Calculated properties

Al3CoRh2Hf3 (P-62m, No. 189) was studied in SevenNet-0 (machine-learned potential) (remark: doubtful: it relaxed to a cell whose proportions differ from the given one's by over 8%), where its enthalpy of formation equals -0.8 eV/atom.